At the revPBE level, N2 Nb1 V1 (P-6, No. 174) ((0001)-plane biaxial strain: +3%) shows a mean density of states in a window of roughly ±0.4 eV centred on EF of 0.212 states/eV per atom.
At the DFT (PBE) level, Hf3 N2 Zr1 (Amm2, No. 38) shows a mean density of states in a window of roughly ±0.4 eV centred on EF of 0.440 states/eV per atom.
According to DFT (r2SCAN), Au3 In1 O2 (Pmma, No. 51) (+2.25% strain along the [001] axis, no transverse cell relaxation) has a mean density of states in a window of roughly ±0.4 eV centred on EF of 0.153 states/eV per atom, an E(ε) − E(0) of 1.684 meV/atom and a uniaxial stress (+ tensile, − compressive) of 1.508 GPa.
According to DFT (PBE), Au1 Ga1 Ge1 Te4 (Aem2, No. 39) has a mean density of states in a window of roughly ±0.4 eV centred on EF of 0.322 states/eV per atom and an energy relative to the I-4 ordering of 49.18 meV/atom.
According to rev-vdW-DF2, B3 Ga2 P6 Sc1 (P3m1, No. 156) (with the lattice vectors of Ga2AlB3P6) has a mean density of states in a window of roughly ±0.4 eV centred on EF of 0.346 states/eV per atom.
According to DFT (r2SCAN), Zr3Al3C5 (P63/mmc) (at 1.5 GPa) has a mean density of states in a window of roughly ±0.4 eV centred on EF of 0.085 states/eV per atom.
According to DFT (LDA), Co4 Fe2 Mn1 Ni5 (Pmmm, No. 47) has a mean density of states in a window of roughly ±0.4 eV centred on EF of 1.212 states/eV per atom, a spin polarisation in the vicinity of the Fermi level of -6.75 % and a maximum local spin moment of 2.576 μ_B.
According to DFT (PBEsol), Hf1 Se6 Te2 W3 (P-6m2, No. 187) has a mean density of states in a window of roughly ±0.4 eV centred on EF of 0.187 states/eV per atom.
According to DFT (PBEsol), Ag6 Al8 Cu1 Pt1 (Pmmm, No. 47) has a mean density of states in a window of roughly ±0.4 eV centred on EF of 0.338 states/eV per atom.
At the DFT (PBE) level, Co1 Ni3 Si8 (Cmmm, No. 65) ((001)-plane biaxial strain: +1%) shows a mean density of states in a window of roughly ±0.4 eV centred on EF of 0.232 states/eV per atom, an E(ε) − E(0) of 2.275 meV/atom and an average in-plane stress (tensile positive) of 2.849 GPa.
According to DFT (PBEsol), HfMoSi (Pnma) has a mean density of states in a window of roughly ±0.4 eV centred on EF of 0.438 states/eV per atom.
At the PBE+D3(BJ) level, Re2 Se3 Te1 (P3m1, No. 156) shows a mean density of states in a window of roughly ±0.4 eV centred on EF of 0.780 states/eV per atom and a maximum local spin moment of 0.066 μ_B.
At the DFT (PBE) level, Co10 La1 Nd1 (Pmmm, No. 47) shows a mean density of states in a window of roughly ±0.4 eV centred on EF of 2.076 states/eV per atom and a maximum local spin moment of 2.662 μ_B.
According to DFT (LDA), Li6CuCl8 (Fm-3m) has a mean density of states in a window of roughly ±0.4 eV centred on EF of 0.222 states/eV per atom, a spin polarisation in the vicinity of the Fermi level of -51.86 % and a maximum local spin moment of 0.517 μ_B.
At the r2SCAN+D3(BJ) level, Mo2 Re1 S8 Ta1 (Pmm2, No. 25) ((010)-plane biaxial strain: -1.5%) shows a mean density of states in a window of roughly ±0.4 eV centred on EF of 0.387 states/eV per atom, an E(ε) − E(0) of 7.171 meV/atom and an average in-plane stress (tensile positive) of -4.113 GPa.
At the rev-vdW-DF2 level, Mo1 Pt2 Se8 Ta1 (P-6m2, No. 187) (+0.8% uniaxial strain parallel to [1-100]) shows a mean density of states in a window of roughly ±0.4 eV centred on EF of 0.549 states/eV per atom, an E(ε) − E(0) of 0.446 meV/atom and a uniaxial stress (+ tensile, − compressive) of 0.825 GPa.
According to DFT (PBEsol), Al3 As2 Ga3 N4 (Amm2, No. 38) has a mean density of states in a window of roughly ±0.4 eV centred on EF of 0.220 states/eV per atom.
According to DFT (r2SCAN), TaW3Se4Te4 (P3m1) has a mean density of states in a window of roughly ±0.4 eV centred on EF of 0.203 states/eV per atom.
At the DFT (r2SCAN) level, N6 Nb5 Zr1 (R32, No. 155) ((10-10)-plane biaxial strain: +3%) (remark: doubtful: the average over energy may be far from the value at the Fermi level itself, and can even change the other way) shows a mean density of states in a window of roughly ±0.4 eV centred on EF of 0.277 states/eV per atom.
According to vdW-DF, Al7 Mo1 Pt3 W1 (P312, No. 149) ((11-20)-plane biaxial strain: -4.5%) has a mean density of states in a window of roughly ±0.4 eV centred on EF of 0.420 states/eV per atom.
At the r2SCAN+rVV10 level, TiTaWN3 (Pm) shows a mean density of states in a window of roughly ±0.4 eV centred on EF of 0.182 states/eV per atom.
At the DFT (PBE) level, C2 Mo1 Si1 (Ima2, No. 46) shows a mean density of states in a window of roughly ±0.4 eV centred on EF of 0.487 states/eV per atom, a VRH shear modulus G of 88.87 GPa, an aggregate Young's modulus Y (VRH) of 233.7 GPa, an ω_max(Γ) of the simulation cell of 767.3 1/cm and an energy relative to the R3m ordering of 59.15 meV/atom.
At the DFT (PBEsol) level, Hf5 Si3 (P63/mcm, No. 193) shows a mean density of states in a window of roughly ±0.4 eV centred on EF of 0.474 states/eV per atom.
According to DFT (PBEsol), C2 Ru1 Ta3 (P63/mmc, No. 194) has a mean density of states in a window of roughly ±0.4 eV centred on EF of 0.516 states/eV per atom.